DFT results

| compound | space group | method | result |
|---|---|---|---|
| ordered Ba1.5Sr0.5HfSe3S | C2, monoclinic | DFT-PBEsol | electron effective mass 1.10 m_0 |
| RaSnCl6 (radium tin chloride) | R-3, rhombohedral | MVS | hole eff. mass (directional harmonic avg.) 2.189 m_0 |